DFT results

Mo3Pd2N (space group P4132) by HSE03 → theoretical bandgap 0.00 eV
V12Al3Ge (space group Pmmm) by optB88-vdW → near-Fermi-level density of states (DOS, window half-width ≈ 0.4 eV) 1.357 states/eV per atom
Y4GaAu3 (space group Cm) by PBEsol → avg. distance from Ga to its 2 NNs 2.831 angstrom, avg. distance from Au to its 2 NNs 2.919 angstrom
MoRh2 (space group Pnma), Pt-on-Rh substitution (Pt_{Rh}) (site 1 of 2), 1 in 16 by PBEsol → near-Fermi-level density of states (DOS, window half-width ≈ 0.4 eV) 0.697 states/eV per atom
Tl5In3Te4 (space group P3m1) by PBEsol → formation energy -0.20 eV atom⁻¹
Sc2SeS (space group R3m) by PET-OMat-S (machine-learned potential) → elastic stiffness c44 64.77 GPa, isotropic Poisson ratio (VRH) 0.248, aggregate compressional wave velocity VP 6.065 km/s, polycrystalline transverse sound velocity 3.513 km/s, Debye temperature from elastic wave velocities 433.6 K
CaMgY2O8 (space group Cm) by LAK → theoretical bandgap 0.00 eV
Cu3Au-type Pt3Sn, (311)-oriented surface, 6.0 Å film by vdW-DF2 → electron work function 5.25 eV